When K₂TlAs (potassium thallium arsenide) (#11) is calculated with r2SCAN + SOC, the SOC-corrected r2SCAN band gap is 0.71 eV.

We ran r2SCAN + SOC on Li2InSbS4 (P2/m) and found that its SOC-corrected r2SCAN band gap is 0.88 eV.

We ran r2SCAN + SOC on Cs3SbBr6 (P42/m) and found that its SOC-corrected r2SCAN band gap is 2.95 eV.

We ran r2SCAN + SOC on KLaZnS₃ (potassium lanthanum zinc sulfide) (#62) and found that its SOC-corrected r2SCAN band gap is 2.75 eV.

We ran r2SCAN + SOC on columbite-type magnesium metavanadate and found that its SOC-corrected r2SCAN band gap is 2.48 eV.

We ran r2SCAN + SOC on Ag₆TaVS₈ (silver tantalum vanadium sulfide) (#115) and found that its SOC-corrected r2SCAN band gap is 0.97 eV.

When Ca₂BiO₆As (#36) is calculated with r2SCAN + SOC, the SOC-corrected r2SCAN band gap is 3.45 eV.

We ran r2SCAN + SOC on Li₂CaTa₂O₇ (lithium calcium tantalum oxide) (#139) and found that its SOC-corrected r2SCAN band gap is 2.66 eV.

When TlCuB₂F₈ (#148) is calculated with r2SCAN + SOC, the SOC-corrected r2SCAN band gap is 1.46 eV.

When Y₃NbO₇ (yttrium niobium oxide) (#2) is calculated with r2SCAN + SOC, the SOC-corrected r2SCAN band gap is 3.41 eV.

When Ti₄Bi₂NaKO₁₂ (#38) is calculated with r2SCAN + SOC, the SOC-corrected r2SCAN band gap is 2.80 eV.

When Tl2PbBr2F2 (I4/mmm) is calculated with r2SCAN + SOC, the SOC-corrected r2SCAN band gap is 2.54 eV.

When YCeAsO₂ (#107) is calculated with r2SCAN + SOC, the SOC-corrected r2SCAN band gap is 0.16 eV.

When BaAgAuGeS4 (C2) is calculated with r2SCAN + SOC, the SOC-corrected r2SCAN band gap is 0.92 eV.

We ran r2SCAN + SOC on Rb₃BiP₂O₈ (#164) and found that its SOC-corrected r2SCAN band gap is 3.42 eV.

When InNbO₄ (indium niobate) (#63) is calculated with r2SCAN + SOC, the SOC-corrected r2SCAN band gap is 3.90 eV.